hafnon (HfSiO₄), Si_Hf-Si_Hf complex, charge -1, spin 1/2, about C1 symmetry, nucleus: O with 2 Si at 1.66 to 1.68 Å and 1 Hf at 2.51 Å, 2.9 Å from the atom with the most spin by HSE06 (remark: this charge is never the stable one) → ¹⁷O A_iso -44.6 MHz, anisotropic part b of the ¹⁷O hyperfine interaction (A∥ = a_iso + 2b) -5.16 MHz, ¹⁷O quadrupolar coupling constant CQ -4.64 MHz, nuclear quadrupole coupling asymmetry η 0.75, site spin magnetisation (Voronoi-cell integration) 0.050 electrons, spin-up minus spin-down s occupation in the atom's PAW sphere 0.005 electrons
monoclinic HfO2 in P21/c, Ca on Hf's site next to S on O's site, charge +2, at a 3-fold site of O, C1 symmetry, atom: the defect's S, with 2 O, 4 Hf and 1 Ca as neighbours by r²SCAN → Einstein frequency along the stiffest axis (all other atoms fixed) 543 cm^-1, Einstein wavenumber along the intermediate principal axis (all other atoms fixed) 477 cm^-1, lowest vibrational wavenumber from the single-atom partial Hessian (all other atoms frozen) 400 cm^-1